Simulation summary

wurtzite gallium(III) nitride (space group P6_3mc), nearest-neighbor Al_Ga–N_i pair, charge 0, spin 1/2, about C1 symmetry, nucleus: Ga with 4 N at 1.91 to 1.96 Å, 4.42 Å from the atom with the most spin; r2SCAN on HSE06 geometries (remark: the isotropic part lacks core polarization; in a test radical the isotropic part was over 25% off the all-electron value); isotropic hf interaction constant a of ⁶⁹Ga: 15.3 MHz; anisotropic part (A∥ − a_iso)/2 of the ⁶⁹Ga hyperfine interaction: 1.55 MHz